rev-vdW-DF2 predicts that TiH(NH) adsorbed on N/Ti-terminated TiN(100) has a net Bader charge on the adsorbate of -0.32 e, a work function change on adsorption (one adsorbate per 1.07 nm²) of 0.27 eV and a highest harmonic wavenumber of the adsorbate of 3423 cm-1.

rev-vdW-DF2 gives W(CO)₅ adspecies on the Si termination of tetragonal WSi₂(112) a net Bader charge on the adsorbate of -2.02 e, a work function change on adsorption (one adsorbate per 1.66 nm²) of 0.56 eV and a highest harmonic wavenumber of the adsorbate of 2012 cm-1.

rev-vdW-DF2 predicts that cyclo-[CCHCHCHCH] on Si-terminated NiSi₂(111) has a net Bader charge on the adsorbate of -1.63 e, a work function change on adsorption (one adsorbate per 1.15 nm²) of -0.38 eV and a highest harmonic wavenumber of the adsorbate of 3120 cm-1.

rev-vdW-DF2 predicts that CH₃CHOH on CH₂CHCHCH₂-precovered Mo(110) (1.8 CH₂CHCHCH₂/nm²) (A = 1.12 nm²) has a net Bader charge on the adsorbate of -0.54 e, a work function change on adsorption of -0.29 eV and a highest harmonic wavenumber of the adsorbate of 3488 cm-1.

r²SCAN+rVV10 predicts that ZrCp2Me2 adsorbed on α-cristobalite SiO2(101) with 4.9 single silanols per nm² (coverage 0.61 per nm², intact) has a net Bader charge on the adsorbate of 0.03 e and a vacuum level shift on adsorption of -0.04 eV.

rev-vdW-DF2 gives AlH adsorbed on the Rh(111) surface a net Bader charge on the adsorbate of 1.22 e, a work function change on adsorption (one adsorbate per 1.01 nm²) of -0.03 eV and a highest harmonic wavenumber of the adsorbate of 1863 cm-1.

rev-vdW-DF2 gives CH3N(CH3)CH2CHN(CH3)CH3 adsorbed on Ni/Si-terminated NiSi(010) (axes b < a < c) a net Bader charge on the adsorbate of -0.72 e, a work function change on adsorption (one adsorbate per 1.16 nm²) of -1.87 eV and a highest harmonic wavenumber of the adsorbate of 3032 cm-1.

rev-vdW-DF2 gives Al(acac) adsorbed on Ru(10-15) (acac: acetylacetonate) a net Bader charge on the adsorbate of 0.50 e, a work function change on adsorption (one adsorbate per 1.35 nm²) of -0.54 eV and a highest harmonic wavenumber of the adsorbate of 3068 cm-1.